## [Ga(C2O4)2(H2O)2]- (solvent: water), octahedral, singlet, ligand bound by 4 carboxyl O; ligand, in any protonation state: oxalate
B3LYP-D4/C-PCM with no outer waters results
internuclear distance between the most positively charged H and the O bonded to it: 0.973 Å
zero-point vibrational energy (ZPVE): 272.1 kJ mol⁻¹
coordination number of the Ga center: 6

## strontium-doped HfO2 in the polar Pca2_1 phase, Sr on 3.12% of cation sites with compensating V_O on 1.56% of O sites, (111) epitaxial film, biaxial strain of -1%, alloy modelled by one Hf31SrO63 SQS, spatially uniform switching where the spacer layers turn polar and the polar layers turn into spacers
r2SCAN+rVV10 results
V/N_cation at the transition state: 33.34 Å3
calculated E_g (at the transition state): 4.44 eV

## (2×1)-reconstructed Si(100) carrying one H on every dimer atom, etch step (*Si)2(*SiH)SiH + H2O(g) → (*Si)2(*SiH)Si(OH) + H2(g) (H2O replacing H), 1.18 nm² surface cell
r2SCAN+rVV10 results
r(Si-O) at the TS, bond formed: 1.89 Å
H-H distance at the transition state (a bond that the reaction forms): 1.15 Å
oxygen-hydrogen distance in the transition-state geometry, for the bond that breaks: 1.13 Å
silicon-hydrogen distance in the transition-state geometry, for the bond that breaks: 1.76 Å
minimum possible magnitude of the TS imaginary frequency: 1144 cm-1

## the gas-phase ligand exchange MoH2Cp2 + SiH2I2 → MoHCp2I + SiH3I
PBE0-D3(BJ)//ωB97X-D3(BJ) results
remark: not checked against measurements
reaction enthalpy ΔH_r (298 K): -9.5 kJ mol⁻¹

## low-density a-InGaZnO4 (ρ = 4.75 g/cm³), Zn atom (bonded to 4 O at 1.85 to 2.05 Å), defect-free quenched configuration #6
HSE06 on r2SCAN geometries results
remark: such values missed their lab check; a learned potential made the glass; the sign means little, as η is near 1
nuclear quadrupole coupling constant C_Q of ⁶⁷Zn: -34.0 MHz

## bare α-Al2O3(0001), F atom (bonded to S, and to Al of the surface) of intact adsorbed SF6, coverage 0.73 per nm²
r2SCAN ΔSCF on r2SCAN+rVV10 geometries results
remark: its lab check passed, but had no case like this; less sure, as electrons probably drifted into a level that the hole pulls down
BE(F 1s) relative to E_vac of the surface prior to adsorption (single-line experimental calibration): 694.52 eV

## β-Si3N4(0001) with surface densities of 6.0 nm⁻² for NH2 and 6.0 nm⁻² for NH, band of the Si-N stretch of NH2 bonded to Si (mixed with the motion of the slab's own bonds; 3 modes per cell) at the reacting site after the step N-H* + MoF6 → N-MoF5* + HF, cell area 1.5 nm²
rev-vdW-DF2 results
remark: the product may have lower forms
mean bond distance of the stretching bonds: 1.727 Å

## HfF4(100) with one added HfF4 unit, reaction Hf(acac)4* → Hf(acac)4(g) at the added Hf atom (originally bonded to 6 F), 1.52 nm² cell
ωB97M-V//r2SCAN+rVV10 results
remark: not checked against measurements; a state may be metastable; crowded by its periodic images
E_des(etch product): 3.32 eV

## amorphous HfO2 with an initial OH density of 6.7 × 10¹⁴ cm⁻², after adsorbing 5.0 × 10¹⁴ HCl cm⁻², 1.20 nm² surface cell
r2SCAN+rVV10 results
remark: a rebuilt layer, which a real surface needn't reach; one patch of a glass that a learned potential made
number of broken back bonds per cell: 5

## the Σ3 (110)/(114)[1-10] asymmetric tilt grain boundary in fcc Cu
DFT-PBEsol results
remark: the same calculation in r2SCAN missed its lab check
grain boundary energy: 0.489 J/m^2

## amorphous In-Ga-Zn-O (In:Ga:Zn = 5:1:3), O atom (bonded to 2 In and 1 Ga; 3.67 Å from the defect) at interstitial H (charge +1; as a hydroxyl; nearest metals Zn at 2.4 Å, In at 2.5 Å, In at 2.8 Å, In at 3.0 Å and In at 3.1 Å)
LAK on r2SCAN geometries results
remark: such values missed their lab check; a learned potential made the glass
nuclear quadrupole coupling constant C_Q of ¹⁷O: 4.97 MHz

## isolated vanadium atom on a free-standing hexagonal BN monolayer with a divacancy, adsorption geometry, 70-atom sheet under periodic boundary conditions
HSE06+rVV10 on r2SCAN+rVV10 geometries results
absolute HOMO level on the vacuum scale, atom side: -4.88 eV
E_LUMO − E_vac (atom side): -2.25 eV

## the reaction CH3CO* → CH3* + CO* on Ni-terminated δ-Ni2Si(100) (axes b < a < c)
RPBE//rev-vdW-DF2 results
remark: not checked against measurements
Δ_rE for separately adsorbed species: -0.51 eV

## second transition state in the aqueous cleavage of the Si-Si bond of Si(SiH3)2(OH)-SiH3 (a cluster model of silicon) by F⁻, 2 further explicit waters, etchant at 1 mol/L, associative path; at this point: Si-Si breaks
ωB97M-V/SMD//B3LYP-D4 results
Si(central)–Si(leaving) Wiberg index: 0.21
charge of the central Si in Knizia's intrinsic atomic orbital scheme: 1.04 e
partial charge on the leaving silicon from intrinsic atomic orbital analysis: -0.24 e

## bare Ru(0001), ordered monolayer of the thiol C12H23F3S (R-SH → RS* + ½ H2, R = 12,12,12-trifluorododecyl), 3.17 molecules per nm², 1 per cell
optB88-vdW on rev-vdW-DF2 geometries results
remark: not checked against measurements; noisy by about 0.05 eV
bare-substrate work function: 5.32 eV

## gas-phase reaction Zr(N(CH3)2)4 → Zr(CH3NCH2)(N(CH3)2)2 + HN(CH3)2
PBE0-D3(BJ) results
imaginary frequency of the transition state (magnitude): 1406 cm-1
d(C–H) at the transition state for the bond being cleaved: 1.487 Å
d(Zr–N) at the transition state for the bond being cleaved: 2.251 Å
forming N-H bond distance at the TS: 1.312 Å

## [Hf(C2H4NO2)2(OH)2(H2O)](aq), pentagonal bipyramidal, singlet, ligand bound by 2 amine N and 2 carboxyl O; ligand, in any protonation state: glycinate
ωB97M-V/SMD//B3LYP-D4 with no outer waters results
intrinsic atomic orbital partial charge on hafnium: 1.64 e
mean intrinsic atomic orbital charge per glycinate ligand: -0.45 e
IAO-derived charge of the aquo ligand: 0.20 e
average intrinsic atomic orbital (IAO) charge per OH ligand: -0.47 e
net atomic charge of the most positive H from IAO population analysis: 0.438 e

## Ag in place of one Mo atom 4.4 Å below the Mo(110) surface
r2SCAN+rVV10 on rescaled rev-vdW-DF2 geometries results
remark: the same calculation in rev-vdW-DF2 missed its lab check on pure metals
E_sub (Ag replacing Mo, solid Ag and Mo as references): 2.00 eV

## gas-phase dissociation Co(EtCp)⁻ → Co⁻ + EtCp
ωB97M-V//ωB97X-D3(BJ) results
remark: not checked against measurements; unsure, as CCSD(T) disagrees
E_diss at 0 K: 2.60 eV

## gaseous BCl(OiPr), name: chloro(isopropoxo)boron
binary-encounter-Bethe (BEB) theory on Hartree-Fock orbitals with an ωB97M-V threshold results
remark: not checked against measurements
Maxwellian electron-impact ionization rate coefficient at T_e = 2 eV: 3.3e-16 m³/s
Maxwellian electron-impact ionization rate coefficient at T_e = 3 eV: 2.4e-15 m³/s
Maxwellian electron-impact ionization rate coefficient at T_e = 5 eV: 1.6e-14 m³/s
Maxwellian electron-impact ionization rate coefficient at T_e = 10 eV: 8.6e-14 m³/s

## Cl at the coincidence interface of Cu(111) with two sheets of graphene, one solute atom per 0.66 nm², matched at 12:13 surface cells, rotated by 16.1°, graphene strained by -1.5% and -1.5%
r2SCAN+rVV10 results
remark: not checked against measurements; an idealized interface, with no sites tried inside the graphene
E_seg,FS (solute, bulk Cu substitutional site to Cu fracture surface, negative if bound): -3.85 eV

## gaseous Si(NEtMe)(OMe)3, name: (ethylmethylamino)trimethoxysilane
binary-encounter-Bethe (BEB) theory on Hartree-Fock orbitals with an ωB97M-V threshold results
remark: not checked against measurements
total cross section for ionization by electron impact at 70 eV: 24.7 Å²
total cross section for ionization by electron impact at 100 eV: 24.7 Å²
total cross section for ionization by electron impact at 200 eV: 20.2 Å²
total cross section for ionization by electron impact at 500 eV: 12.1 Å²
total cross section for ionization by electron impact at 1000 eV: 7.41 Å²

## gas-phase dissociative electron attachment e⁻ + SnMe3(SiCl3) → SnMe3⁻ + SiCl3
B2GP-PLYP-D3(BJ)//ωB97X-D3(BJ) results
remark: not checked against measurements
thermochemical threshold E_th(0 K): 1.51 eV

## SiI3N(C(CH3)(NCH(CH3)2))(CH(CH3)2) adsorbate on the Co/Si-terminated CoSi(100) slab
optB88-vdW//rev-vdW-DF2 results
remark: the same calculation in rev-vdW-DF2 missed its lab check; an adsorbate has partly split; a lower, chelated state may have been missed
adsorption energy, with more negative values meaning stronger binding: -2.62 eV
ΔE_f (references: CH4(g), NH3(g), SiH4(g), HI(g), H2(g)): 1.29 eV

## an isolated pair of neutral Mn and Ni atoms, lowest electronic state found, spin-unrestricted
scalar-relativistic r2SCAN results
number of excess majority-spin electrons at a distance of 0.25 Å: 3
number of excess majority-spin electrons at a distance of 0.3 Å: 3
number of excess majority-spin electrons at a distance of 0.35 Å: 3
number of excess majority-spin electrons at a distance of 0.4 Å: 3
number of excess majority-spin electrons at a distance of 0.45 Å: 1
number of excess majority-spin electrons at a distance of 0.5 Å: 3

## tetragonal Hf0.5Zr0.5O2:Si (P42/nmc, Si at 9.38% of cations), cell and ions relaxed to zero stress, single Zr15Hf14Si3O64 SQS cell
DFT (LDA) results
remark: not checked against measurements; the tetragonal cell is distorted, and is tetragonal only on average
calculated E_g (counting any defect levels): 4.11 eV

## a bilayer of α-In2Se3-type In2S3 (fourfold side up) on α-In2Se3-type In2S3 (fourfold side down) in AbBcA BaCcB stacking, sites lettered from the bottom, anions in capitals
optB86b-vdW results
remark: not checked against measurements; a layer's own planes slip at some shifts, so it may keep its form only by symmetry
ΔV (top vacuum − bottom vacuum): 9.1 mV
ω_shear (rigid layers): 15.6 cm-1
layer-breathing mode (LBM) frequency for rigid layers: 26.0 cm-1
difference in mean electrostatic potential at the atomic sites (upper layer minus lower): 8.9 mV

## RuAl(110) with 4.0 bromine atoms per square nanometre on the terrace, etch step *AlBr + *Br → AlBr2(g) (the Al is an adatom, and takes Br from the terrace), 1.00 nm² surface cell
rev-vdW-DF2//r2SCAN+rVV10 results
remark: not checked against measurements; its electronic state is in doubt; other bonds change too; r2SCAN+rVV10's magnetism here may be an artefact; the open-shell product is less sure
reaction energy with the separated products as the final state: 3.94 eV
desorption energy of the gaseous reaction product: 3.93 eV
product desorption energy, starting from its lowest-energy adsorption mode found: 3.61 eV

## free-standing (-111) slab of monoclinic (P21/c) ZrO2 with 5 cation layers, 44 Å² surface cell, 2 H2O added to each of the top and bottom faces
one-shot HSE06 on r2SCAN+rVV10 orbitals and geometries results
remark: not checked against measurements; sensitive to the arrangement of H; the k-mesh can miss a band edge
ionization energy averaged over both surfaces: 7.34 eV
depth of the conduction band minimum below the vacuum level, averaged over both faces: 1.94 eV
calculated E_g (counting any surface states): 5.40 eV

## an isolated pair of neutral Cd and I atoms, lowest electronic state found
scalar-relativistic r2SCAN results
highest occupied one-electron energy level at an internuclear separation of 0.8 Å: -2.51 eV
highest occupied one-electron energy level at an internuclear separation of 0.9 Å: -2.09 eV
highest occupied one-electron energy level at an internuclear separation of 1 Å: -2.33 eV
highest occupied one-electron energy level at an internuclear separation of 1.1 Å: -2.74 eV
highest occupied one-electron energy level at an internuclear separation of 1.2 Å: -3.14 eV
highest occupied one-electron energy level at an internuclear separation of 1.3 Å: -3.49 eV

## interstitial H2O (molecular or as 2 OH) in a-In-Ga-Zn-O with In:Ga:Zn = 4:2:3, at a site beside a void where it rests at charge 0 as two hydroxyls, with O bonded to In at 2.21 Å, In at 2.24 Å, Zn at 2.44 Å, and O bonded to In at 2.17 Å, In at 2.21 Å
DFT-HSE06 results
remark: a learned potential made the glass; not checked against measurements, and a related check on crystals missed; one site in one model
relative energy of the two-OH form (intact molecule taken as zero): -0.37 eV

## an extra O atom in amorphous TiSi, in one cell, at the highest saddle of the easiest endless path, with nearby atoms Si 1.70, Ti 2.05, Ti 2.21, Ti 2.44 Å away, without zero-point energy
PBEsol on rescaled r2SCAN geometries results
remark: not checked against measurements; a most stable site has a host atom moved to another place, and a lower one may have been missed; for H in metallic glasses such barriers are mostly above the measured ones; a learned potential made the glass
diffusion activation energy: 1.98 eV